First-principles data

[r2SCAN] O vacancy in low-density a-InGaZnO4 (density 4.75 g/cm³), average over sites (remark: a learned potential made the glass; not checked against measurements; the RPA puts such levels lower in energy): Ec − ε(+2/0) = 0.22 eV, depth of the ε(+2/0) transition level below the CBM, after any downhill hop at each charge = 0.08 eV, ε(+2/0) referenced downward from E_CBM, both charge states constrained to one site = 0.29 eV